First-principles data

Calculations on an arsenic interstitial in tetragonal GeO₂ (in the lowest-energy configuration along its migration path) with DFT (r2SCAN) (remark: a rival form or path lies close; not checked against measurements) yield a lowest principal value of the elastic dipole (positive if it expands the crystal) (charge +3, Fermi level at the valence band top) of 29.5 eV, a middle principal value of the elastic dipole (positive if it expands the crystal) (charge +3, Fermi level at the valence band top) of 40.3 eV and a highest principal value of the elastic dipole (positive if it expands the crystal) (charge +3, Fermi level at the valence band top) of 42.0 eV. With rev-vdW-DF2, we obtain for the SiFI₂* → SiI₂* + F* step on the Si-terminated PtSi(011) slab (axes b < a < c) (remark: not checked against measurements) a reaction energy (each species adsorbed separately) of -0.44 eV. Calculations on Fe on Ti's site in cubic SrTiO3 [Pm-3m] with hybrid DFT (HSE06) yield a distance from the Fe atom to its nearest neighbour, O (charge +2) of 1.77 Å, a displacement of the Fe atom from the lattice site (charge +2) of 0.09 Å, a distance from the Fe atom to its nearest neighbour, O (charge +1) of 1.86 Å, a displacement of the Fe atom from the lattice site (charge +1) of 0.00 Å, a distance from the Fe atom to its nearest neighbour, O (charge -1) of 2.00 Å and a displacement of the Fe atom from the lattice site (charge -1) of 0.00 Å. With rev-vdW-DF2, we obtain for Cu(110) with subsurface interstitial O (O in its lowest-energy position at 2.15–4.3 Å depth, 1.8 atoms nm⁻²) a largest displacement of a host atom of 0.24 Å and a strain energy of the host lattice of 0.78 eV. With r2SCAN+rVV10, we obtain for a free-standing (111) film of 5 cation layers cut from cubic P-43m HfO2 (at +1.5% biaxial strain, bare, held to its symmetry) (remark: not checked against measurements; keeps its phase only while its symmetry is held; the k-mesh can miss a band edge) an electron affinity (from the bulk band edge, polarization's positive face) of 2.73 eV and an electron affinity (from the bulk band edge, polarization's negative face) of 2.69 eV. With B2GP-PLYP-D3(BJ)//ωB97X-D3(BJ), we obtain for the gas-phase ion-pair dissociation e⁻ + SnFCl₂ → SnFCl⁺ + Cl⁻ + e⁻ (remark: not checked against measurements) a thermochemical threshold energy at 0 K of 8.57 eV. With HSE06 on r2SCAN geometries, we obtain for an H atom (of a hydroxyl; nearest O at 0.968 and 2.11 Å; its O has Zn at 1.96 Å (which has 4 O), In at 2.22 Å (6 O)) at interstitial H (charge -1; as a hydroxyl; nearest metals Zn at 2.4 Å, Ga at 2.9 Å, In at 2.9 Å, In at 2.9 Å and In at 3.0 Å) in amorphous In-Ga-Zn oxide (In:Ga:Zn = 2:1:1) (remark: such values missed their lab check, which had only other elements; a learned potential made the glass; it may ionize in a larger cell; metals trap two of the electrons, and in HSE06 such forms are almost never as stable as charge +1) a quadrupole coupling C_Q of ²H of 0.293 MHz and a field-gradient asymmetry η of 0.03. Calculations on NbCl₅/TiN(100), clean surface (not dissociated, surface concentration 0.86E14 cm-2) with rev-vdW-DF2 (remark: the same calculation in r2SCAN+rVV10 missed its lab check) yield an adsorption energy (negative if bound) of -4.57 eV.